| Compound | Symmetry | System | Functional | Remark | Mean electron mass [m_e] |
|---|---|---|---|---|---|
| AlInSc2N4 | R3m | ε_biax = +0.5% in the (0001) plane | DFT (PBEsol) | - | 0.44 |
| Ti2PbCaO6 | I-42m | - | DFT (PBEsol) | doubtful | 0.81 |
| Sn2PbBaO6 | P4/mmm | - | DFT (PBEsol) | - | 0.22 |
| SnPbO2 | - | 2D sheet, biaxial in-plane strain ε = +1.6% | GLLB-SC | - | 0.58 |
| ZrHfSn2O6 | P4/mmm | - | DFT (PBE) | doubtful | 0.25 |
| ZnMgCl4 | P-4m2 | under uniaxial strain of +2% in the [110] direction | LAK | - | 0.44 |
| TlGeI3 | R3m | under uniaxial strain of +0.8% in the [0001] direction | r2SCAN meta-GGA | - | 0.35 |
| Pb5CdTe6 | C2/m | - | LAK | - | 0.18 |
| HgZnSn2O6 | R3 | +2.4% biaxial strain in the (0001) plane, other dimensions held | DFT (PBEsol) | - | 0.09 |
| NbS2Cl2 | C2/m | - | PBE+D3(BJ) | doubtful | 1.73 |
| HfGeSi2O8 | Imm2 | under an applied pressure of 5 GPa | DFT (PBEsol) | - | 0.39 |
| Al3B5N8 | Pmm2 | under an applied pressure of 3 GPa | r2SCAN meta-GGA | - | 0.73 |
| HgZn4Te5 | Imm2 | - | DFT (PBE) | - | 0.05 |
| AlGaN2 | Cm | - | DFT (PBEsol) | - | 0.23 |
| cubic LaAlO3 | Pm-3m | +0.8% biaxial strain in the (001) plane | PBEsol+D3(BJ) | - | 0.50 |
| Ga2InScO6 | R3 | ε_biax = +1.5% in the (0001) plane | DFT (PBEsol) | - | 0.28 |
| Ga3AlN4 | Cm | +3% biaxial strain in the (100) plane, other dimensions held | DFT (PBE) | - | 0.17 |
| NbTaO5 | Pmn21 | ε_biax = +1.5% in the (001) plane | DFT (PBEsol) | - | 0.59 |
| S | P3121 | - | DFT-LDA | doubtful: it relaxed to a cell whose proportions differ from the given one's by over 8% | 0.92 |
| Cu2AuI3 | P3m1 | under uniaxial strain of -2.4% in the [11-20] direction | GLLB-SC | - | 0.14 |
| Zn3SSe2 | Cmc21 | -1.5% biaxial strain in the (100) plane | r2SCAN meta-GGA | - | 0.15 |
| 2H-AlAgO2 | - | (0001) plane strained biaxially by +1.5%, remaining dimensions unchanged | PBEsol+D3(BJ) | - | 0.49 |
| cubic perovskite ZrPbO3 | - | - | PW91 | - | 0.28 |
| ZrCl4 | P2/c | under uniaxial strain of -3% in the [100] direction | r2SCAN+rVV10 | doubtful | 3.27 |
| TiZrSr2O6 | Fm-3m | ε_biax = +1% in the (111) plane | r2SCAN meta-GGA | - | 0.64 |
| AlGaIn2O6 | R3 | - | MS2 | - | 0.23 |
| TaAlSn2O6 | P4/mmm | - | mBJ | doubtful | 0.52 |
| BaSrTi2O6 | I4mm | +3.6% shear strain between [100] and [001] | DFT (PBEsol) | doubtful: the cells may differ in a second way, such as a distortion that only some of them made, so their differences needn't come from the stated change | 0.64 |
| Al3InO6 | R3 | ε_biax = -0.75% in the (10-10) plane | DFT (PBEsol) | - | 0.36 |
| Ge4SSe2Te | Pm | +1.5% uniaxial strain along [010] | GLLB-SC | - | 0.30 |
| TiSi2O6 | C222 | at 4 GPa | BLYP | doubtful | 3.01 |
| TiGeO4 | F-43m | at the lattice parameters of SiGeO4 | LAK | - | 0.68 |